r2SCAN meta-GGA run on Ta4InC3 [P63/mmc] finished: EFG tensor eigenvalue Vzz for In = -20.8 ×10²¹ V/m², (Vxx − Vyy)/Vzz at the In site = 0.00, absolute value of eQV_zz/h at the indium nucleus = 388 MHz, highest NQR transition frequency for In = 64.6 MHz
r2SCAN meta-GGA run on Fe2CuAl [I4/mmm] finished: EFG tensor eigenvalue Vzz for Al = -1.46 ×10²¹ V/m², (Vxx − Vyy)/Vzz at the Al site = 0.00, absolute value of eQV_zz/h at the aluminum nucleus = 5.17 MHz, highest NQR transition frequency for Al = 1.55 MHz
r2SCAN meta-GGA run on CaGa8 [I4/mmm] finished: EFG tensor eigenvalue Vzz for Ca = 0.01 ×10²¹ V/m²
r2SCAN+rVV10 run on Na2Sc2USe6 [C2/m] finished: EFG tensor eigenvalue Vzz for Na = -0.175 ×10²¹ V/m², (Vxx − Vyy)/Vzz at the Na site = 0.11, absolute value of eQV_zz/h at the sodium nucleus = 0.439 MHz, highest NQR transition frequency for Na = 0.220 MHz, EFG tensor eigenvalue Vzz for Sc = 0.27 ×10²¹ V/m², (Vxx − Vyy)/Vzz at the Sc site = 0.36
r2SCAN meta-GGA run on Hf6VAs2 [P-62m] finished: EFG tensor eigenvalue Vzz for V = 0.69 ×10²¹ V/m², (Vxx − Vyy)/Vzz at the V site = 0.00, absolute value of eQV_zz/h at the vanadium nucleus = 0.869 MHz, highest NQR transition frequency for V = 0.186 MHz, EFG tensor eigenvalue Vzz for As = -0.49 ×10²¹ V/m², (Vxx − Vyy)/Vzz at the As site = 0.00
r2SCAN+U+rVV10 run on RbCaFe2Br8 [P-1] finished: EFG tensor eigenvalue Vzz for Rb = -0.85 ×10²¹ V/m², (Vxx − Vyy)/Vzz at the Rb site = 0.87, absolute value of eQV_zz/h at the rubidium nucleus = 2.76 MHz, highest NQR transition frequency for Rb = 1.54 MHz
r2SCAN meta-GGA run on CaRh6SbAs3 [P-6m2] finished: EFG tensor eigenvalue Vzz for Ca = -0.98 ×10²¹ V/m², (Vxx − Vyy)/Vzz at the Ca site = 0.00, absolute value of eQV_zz/h at the calcium nucleus = 0.969 MHz, highest NQR transition frequency for Ca = 0.208 MHz, EFG tensor eigenvalue Vzz for Sb = -1.65 ×10²¹ V/m², (Vxx − Vyy)/Vzz at the Sb site = 0.00
r2SCAN meta-GGA run on Ti2CoGa3 [P63/mmc] finished: EFG tensor eigenvalue Vzz for Ti = 0.78 ×10²¹ V/m², (Vxx − Vyy)/Vzz at the Ti site = 0.00, absolute value of eQV_zz/h at the titanium nucleus = 4.67 MHz, highest NQR transition frequency for Ti = 1.00 MHz, EFG tensor eigenvalue Vzz for Co = 1.18 ×10²¹ V/m², (Vxx − Vyy)/Vzz at the Co site = 0.00
r2SCAN meta-GGA run on BaMgRhAl2 [P4/mmm] finished: EFG tensor eigenvalue Vzz for Ba = -0.95 ×10²¹ V/m², (Vxx − Vyy)/Vzz at the Ba site = 0.00, absolute value of eQV_zz/h at the barium nucleus = 5.39 MHz, highest NQR transition frequency for Ba = 2.70 MHz, EFG tensor eigenvalue Vzz for Mg = -4.15 ×10²¹ V/m², (Vxx − Vyy)/Vzz at the Mg site = 0.00
r2SCAN meta-GGA run on LaNi2GeP [I4mm] finished: EFG tensor eigenvalue Vzz for La = -1.06 ×10²¹ V/m², (Vxx − Vyy)/Vzz at the La site = 0.00, absolute value of eQV_zz/h at the lanthanum nucleus = 5.29 MHz, highest NQR transition frequency for La = 1.13 MHz, EFG tensor eigenvalue Vzz for Ni = -1.14 ×10²¹ V/m², (Vxx − Vyy)/Vzz at the Ni site = 0.92
r2SCAN meta-GGA run on FeGeOTe [P4/nmm] finished: EFG tensor eigenvalue Vzz for O = -4.20 ×10²¹ V/m², (Vxx − Vyy)/Vzz at the O site = 0.06, absolute value of eQV_zz/h at the oxygen nucleus = 2.60 MHz, highest NQR transition frequency for O = 0.780 MHz
r2SCAN meta-GGA run on PdIn2Ga3 [P63/mmc] finished: EFG tensor eigenvalue Vzz for Pd = -2.35 ×10²¹ V/m², (Vxx − Vyy)/Vzz at the Pd site = 0.00, absolute value of eQV_zz/h at the palladium nucleus = 37.5 MHz, highest NQR transition frequency for Pd = 11.2 MHz, EFG tensor eigenvalue Vzz for In = 1.37 ×10²¹ V/m², (Vxx − Vyy)/Vzz at the In site = 0.00